DFT results

Compound; Space group; Case; Method; Remark; Defect formation energy [eV]
LaFeAl11; P-1; neutral aluminum vacancy (VAl) (next to 12 Al, 1 Fe and 1 La), 26-atom supercell, elemental reference states; SCAN; doubtful: it includes the strain energy of another functional's geometry; 1.07